Computed values

- CO₂ on CsCl-type RuSi(110) terminated by both Ru and Si: r2SCAN+rVV10//rev-vdW-DF2 (remark: the same calculation in rev-vdW-DF2 missed its lab check) adsorption energy (negative if bound) -0.23 eV, formation energy (against H2O(g), CH4(g) and H2(g)) 2.10 eV
- imidazole adsorbed on Si0.5Ge0.5(100)-(2×1), with one H on each dimer atom, molecular adsorption, coverage 0.82 nm⁻²: r2SCAN+rVV10 (remark: not checked against measurements; one random arrangement of the alloy) adsorption energy (negative if bound) -0.33 eV
- PhSH adsorbed on α-cristobalite SiO2(101) with 2.4 OSiMe3 and 2.4 OH per nm², coverage 0.61 per nm², intact: ωB97M-V//r2SCAN+rVV10 (remark: not checked against measurements; distant slab atoms move, so it may depend on the cell's size; one of several forms of this termination) adsorption energy (negative if bound) -0.73 eV
- ZnEt2 adsorbed on 4H-SiC(0001), with one OH on each top Si atom, molecular adsorption, coverage 0.56 nm⁻²: r2SCAN+rVV10 (remark: not checked against measurements; an idealized termination) adsorption energy (negative if bound) -0.51 eV